Q: What does DFT-r2SCAN give for Mg₁₂Y [I4/mmm]?
A: The hyperbolic spectral bandwidth Δ(ħω) is 0.00 eV and the mean interband ε″ (800–2500 nm) is 63.

Q: What does DFT-r2SCAN give for CdPdLi [P3m1]?
A: The worst-axis ρ0λ is 12.4 ×10⁻¹⁶ Ω m².

Task: estimate the DFT-r2SCAN result for RuFeTi₂ [P4/mmm].
Answer: normalized volume derivative of the magnetic moment, (V/M)(dM/dV) 6.49 and bulk modulus of elasticity 183 GPa

Q: What does DFT-r2SCAN give for Zn₅CuTi₄ [P4/mmm]?
A: The wavelength of the dip in R(λ) is 520 nm and the reflectivity at the dip is 48 %.

Q: What does r²SCAN+rVV10 give for C₃₀H₃₀N₆O₄ [P1̄]?
A: The effective hole mass at 8 degrees from the direction perpendicular to the a–c plane is 2.9 mₑ and the mh at 8° to [100] is 4.2 mₑ.

Q: What does DFT-r2SCAN give for Zn₃Ba₃Ge₂ [Cmcm]?
A: The average partial charge on barium by Bader partitioning is 1.20 e, the average partial charge on zinc by Bader partitioning is -0.38 e and the average partial charge on germanium by Bader partitioning is -1.23 e.

Q: What does r²SCAN+rVV10 give for C₂N₃S₃ [P2₁/c]?
A: The shear modulus is 8.3 GPa, the modulus of elasticity is 21.0 GPa, the Poisson's ratio is 0.27, the crystal density is 2.24 g/cm³, the bulk modulus of elasticity is 13.7 GPa and the universal anisotropy factor AU is 1.8.

Task: estimate the r²SCAN+U result for MnCo₃Cu₂O₈ [P4₃32] (remark: One compound that might be among its lowest competing phases, Cu5Co19O32 (structure by analogy, space group R3m, with 56 atoms in its primitive cell), went uncalculated, so the energy above the hull may be too low).
Answer: E_hull 33 meV atom⁻¹

Task: estimate the DFT-r2SCAN result for SrNi2Zn2 [Fddd].
Answer: real permittivity ε′ at 633 nm -5.5 and dielectric loss factor ε″ at 633 nm wavelength 15

Task: estimate the r²SCAN+U result for Ga₂FeTeO₈ [Cmmm].
Answer: Fe 3d orbital occupancy per atom 5.6, DOS-weighted average of E − EF over occupied Fe 3d states -5.71 eV, Ga 4s orbital occupancy per atom 0.5, DOS-weighted average of E − EF over occupied Ga 4s states -6.18 eV, Ga 4p orbital occupancy per atom 0.7 and DOS-weighted average of E − EF over occupied Ga 4p states -4.12 eV

Task: estimate the DFT-r2SCAN result for NbTaLi₂O₆ [P4mm].
Answer: electron DOS effective mass 1.5 mₑ, effective DOS Nc (T = 300 K) 4.4e+19 cm^-3, E_CB2 − E_CB1 1.65 eV, valence-band hole effective mass 1.8 mₑ, m*_DOS,h 8.2 mₑ and effective valence band density of states (300 K) 5.9e+20 cm^-3

Task: estimate the DFT-r2SCAN result for Ce2Co4GeP3 [P-4m2].
Answer: plasma frequency ωp 3.08 eV, rms Fermi velocity ⟨v_F²⟩^(1/2) 3.21 ×10⁵ m/s, ρλ 17.9 ×10⁻¹⁶ Ω m², lowest Drude plasma frequency 1.34 eV, maximum plasma frequency 3.65 eV and resistivity × MFP along the best axis 12.8 ×10⁻¹⁶ Ω m²

Task: estimate the DFT-r2SCAN result for DyPdBi [F-43m].
Answer: bulk modulus B0 89 GPa

Task: estimate the r²SCAN+rVV10 shifted to the HSE06 gap result for Cs2AgNdI6 [P-3m1].
Answer: long-wavelength limit of the optical refractive index n∞ 2.03, electronic dielectric constant 4.10, RI at 589 nm 2.11, birefringence in the long-wavelength limit 0.008, Δn(589 nm) 0.021 and Abbe number 15

Q: What does DFT-HSE06 give for K3Pm3NpS8 [R-3m] (remark: 4f levels left out)?
A: The theoretical bandgap is 2.99 eV.

Task: estimate the r²SCAN+rVV10 result for AgPuTe2 [P-421m].
Answer: electron effective mass 4.40 mₑ